MACE-MPA-0 (machine-learned potential) gives CdHgPCl in P3m1, no. 156 a formation energy of -0.28 eV/atom.

GGA-PBE predicts that delta′-Ti$_2$N in I4$_1$/amd, no. 141 (+1.6% biaxial strain in the (001) plane, other dimensions held) has a mean distance to the nearest neighbour of 2.049 Å, a shortest distance from N to its first shell of neighbours of 2.049 Å and a longest distance from N to its first shell of neighbours of 2.114 Å.

r2SCAN+rVV10 gives NdVO$_3$ in Pm$\bar{3}$m, no. 221 a density of states within about 0.2 eV of the Fermi level of 1.446 states/eV per atom, a spin polarisation near the Fermi level of 99.67 % and a largest spin moment on one atom of 3.085 μB.

GW (G0W0@PBEsol) gives Rb$_2$AuAlF$_6$ in Fm$\bar{3}$m, no. 225 a calculated band gap of 4.37 eV.

DFT-LDA gives Lu2GaScO6 in P-6m2 (+3% uniaxial strain along [1-100]) a hole mass (harmonic mean over directions) of 1.342 m_e, an energy relative to the unstrained cell of 6.029 meV/atom and a uniaxial stress, positive in tension of 5.478 GPa.

GGA-PBEsol predicts that SnSi$_6$Ge$_7$ in C2, no. 5 has a calculated smallest direct gap of 0.852 eV.

r²SCAN predicts that Cs$_2$Te$_3$ in Cmc2$_1$, no. 36 (+1.5% shear strain between [100] and [010]) has an electron effective mass of 0.43 m_e.

GGA-PBEsol gives TaZr$_2$TiO$_8$ in C2/m, no. 12 a density of 6.234 g/cm³, a mean distance to the nearest neighbour of 2.010 Å, a lattice constant a of 9.561 Å, a lattice constant b of 6.290 Å, a lattice constant c of 4.777 Å and a β of the conventional cell of 90.74 °.